Calculated properties

Task: estimate the mTASK result for Rb2VBr4I2 (C2/m).
Answer: largest spin moment on one atom 1.385 μB

Task: estimate the PBEsol result for Cu2GeTe3 (Imm2).
Answer: bulk modulus 58 GPa

Q: What does r2SCAN give for VRh (Cmmm)?
A: The density is 9.512 g/cm³, the mean distance to the nearest neighbour is 2.487 Å, the lattice constant a is 5.745 Å, the lattice constant b is 6.701 Å, the lattice constant c is 2.791 Å and the mean distance from the Rh site to its 13 nearest neighbours is 2.720 Å.

Task: estimate the PBE0@PBE result for Li4NCl (R-3m) (+0.5% (0001) biaxial strain).
Answer: computed smallest direct gap 3.774 eV

Q: What does BEEF-vdW give for Sr2Sb2O2S3 (C2/m)?
A: The volume is 22.8 Å³/atom.

Task: estimate the r2SCAN result for ScNiCu (Cmcm).
Answer: density of states within about 0.2 eV of the Fermi level 0.663 states/eV per atom, Drude plasma energy (mean over directions) 4.291 eV and resistivity times mean free path, ρλ (mean over directions) 10.97 10⁻¹⁶ Ω m²

Q: What does LDA give for Mg3Hg2Te5 (R3m) (at 1 GPa)?
A: The volume is 32.2 Å³/atom.

Task: estimate the HSE06 result for NaLi2Sb (Amm2).
Answer: formation energy -0.56 eV/atom